DFT results

## IrMo3O8 (R-3, rhombohedral), -2.4% isotropic strain within the (0001) plane
DFT (PBE) results
density of states within about 0.4 eV of the Fermi energy: 0.368 states/eV per atom
spin polarisation near the Fermi level: 39.80 %
maximum atom-resolved spin moment: 0.863 Bohr magnetons
average in-plane stress (σxx + σyy)/2 (tensile > 0): -13.59 GPa

## In3AsSb2 (I-4m2, tetragonal)
LAK results
theoretical energy band gap: 0.00 eV

## ordered In0.5Ga0.5S (P3m1, trigonal), cell parameters taken from InGaSe2
HSE06@PBE results
theoretical energy band gap: 1.22 eV

## 4H-ZnS, initially P63mc, polymorph 2
DFT-LDA results
remark: doubtful: it includes the strain energy of another functional's geometry
formation energy from the elements: -0.87 eV per atom
experimental value: ZnS (phase not stated): formation enthalpy -205.98 kJ/mol (298.15 K)